Computed values

compound  space group  method  remark  magnetization M [Bohr magnetons per atom]
Sr3Bi2O  Cmcm, No. 63  r²SCAN+rVV10  -  0.00
Ba2IrPdB2N2  P-4m2, No. 115  DFT-r2SCAN  -  0.00
KNaGa2Te4  C2/c  r²SCAN+rVV10  -  0.00
LaMgSiO4F  C2/c  DFT-r2SCAN  -  0.00
ScOF  C2/m  r²SCAN+rVV10  -  0.00
PaNiRhGa2  P4/nmm  DFT-r2SCAN  the magnetic order is undecided  0.15
MnMoTeO6  P21212, No. 18  r²SCAN+U+rVV10  -  0.00
Cu6PtO8  C2/m  DFT-r2SCAN  -  0.00
filled skutterudite NdOs4P12  -  DFT-r2SCAN  4f moments left out  0.00
Mn2Ni3In  P-3m1  DFT-r2SCAN  -  1.61
Mg2Au3NbO6  C2/m, No. 12  DFT-HSE06  -  0.00
FePt3Ga4  R3, No. 146  DFT-r2SCAN  the magnetic order is undecided  0.00
CoNi3GaGe3  Pm  DFT-r2SCAN  the magnetic order is undecided  0.00
Er2ZrNi2  P-1, No. 2  DFT-r2SCAN  4f moments left out  0.00
Mg14Pt16Tl3  P4/mmm, No. 123  DFT-r2SCAN  -  0.00
Na20Ag4Ge8PoSe27  P1, No. 1  HSEsol  -  0.00
WSiO5  I4/m  r²SCAN+rVV10  -  0.00
Sc15Pd4Al5  R3m, No. 160  DFT-r2SCAN  the magnetic order is undecided  0.04
LaSn  Cmcm, No. 63  DFT-r2SCAN  -  0.00
Zn4Ga3Al5O16  P1, No. 1  DFT-HSE06  -  0.00
TlScO3  Ibca, No. 73  DFT-r2SCAN  -  0.00
Ti5Os4  R-3, No. 148  DFT-r2SCAN  -  0.00
Y2OsIr3  R-3m  DFT-r2SCAN  -  0.00
K28H26O  R3m, No. 160  r²SCAN+rVV10  -  0.00